{"compound": "bare Cu(111)", "system": "surface Cu atom (bonded to 9 Cu, and to Si of the adsorbate; level with the adsorbate-free surface's top heavy atom; one of 3 alike) beside reacted SiI4 (split into ISi (on Cu) and 3 × I (on Cu)), coverage 1.14 per nm²", "method": "PBEsol ΔSCF on r²SCAN+rVV10 geometries", "remark": "its lab check passed, but had no case like this; other products may be lower", "BE(Cu 2p3/2) relative to the Fermi edge with single-line experimental calibration [eV]": 933.09, "Cu 2p3/2 binding energy shift relative to the substrate peak [eV]": 0.28}